* trigonal PbCeCl6 (space group No. 163): HSE06 computed E_gap 2.16 eV
* tetragonal RePt8Pb (space group No. 83): PBE bulk modulus B_0 215 GPa
* orthorhombic WMoC (space group No. 33): r2SCAN formation enthalpy -0.08 eV/atom
* BaPtSn3 (space group I4mm): r2SCAN+rVV10 formation enthalpy -0.76 eV/atom
* monoclinic Sr2Lu4ZnO9 (space group No. 12): HSE06 computed lowest direct bandgap 5.07 eV
* NaCuPdO2 (space group Imma): r2SCAN+rVV10 net spin moment 0.00 μB per atom
* triclinic lutetium hafnate (space group No. 1): HSE06 V/N 12.5 Å^3/atom
* hexagonal LiSrP (space group No. 187): HSE06 computed lowest direct bandgap 1.76 eV
* cubic Hf2MnOs (space group No. 225), double counting: fixed, kelvin: 600: PBEsol+DMFT at 600 K with a fixed double counting, paramagnetic DMFT gap in the paramagnetic phase 0.0 eV, ratio of the DMFT effective mass to the band mass 1.5, electronic specific heat coefficient γ per formula unit from dynamical mean-field theory 13.2 mJ/(mol K²), largest long-time local moment (z component, paramagnetic DMFT) 0.7 Bohr magnetons, highest DMFT-calculated instantaneous local moment along the quantization axis 1.98 Bohr magnetons
* Sr3YV2O8 (space group Cm): r2SCAN (remark: the magnetic order is undecided) largest local moment 1.20 Bohr magnetons, J_s 0.00 T, energy of the lowest non-ferromagnetic order relative to the ferromagnetic state -1 meV per magnetic atom
* tetragonal LiSiBO4 (space group No. 82): r2SCAN density 2.77 g/cm^3, E_hull (compound itself excluded from the hull) -8 meV atom⁻¹, cohesive energy E_c 6.17 eV/atom
* tetragonal LaTa2B2C (space group No. 139): r2SCAN V/N 15.2 Å^3/atom
* rhombohedral Cs4SrSn3Se9 (space group No. 146): r2SCAN+rVV10 net spin moment 0.00 μB per atom
* orthorhombic TlMgPS4 (space group No. 23): HSE06 computed E_gap 3.68 eV
* B19 WIr: r2SCAN bulk modulus B_0 359 GPa
* tetragonal UAu2Al2 (space group No. 129): r2SCAN largest local moment 2.66 Bohr magnetons, abs(P(E_F)) 0.0 %
* cubic Na2CaAs (space group No. 216): r2SCAN+rVV10 V/N 24.2 Å^3/atom
* IrPTe (space group Pmn21): HSE06 computed E_gap 0.98 eV
* trigonal manganese disulfide (space group No. 164): HSE06 computed lowest direct bandgap 0.98 eV
* monoclinic CeThN3 (space group No. 12): r2SCAN formation enthalpy -1.54 eV/atom
* tetragonal NaAlS2 (space group No. 122): HSE06 computed lowest direct bandgap 4.77 eV
* Cs3VO(CO3)(O2)2 (space group Cm): r2SCAN+rVV10 bulk modulus B_0 30 GPa
* orthorhombic Mg2MoO4 (space group No. 65): r2SCAN+U largest local moment 1.09 Bohr magnetons, J_s 0.00 T, energy of the lowest non-ferromagnetic order relative to the ferromagnetic state -25.6 meV per magnetic atom
* trigonal rubidium hexafluorogermanate: r2SCAN+rVV10 density 4.38 g/cm^3, E_hull (compound itself excluded from the hull) -69 meV atom⁻¹, cohesive energy E_c 4.28 eV/atom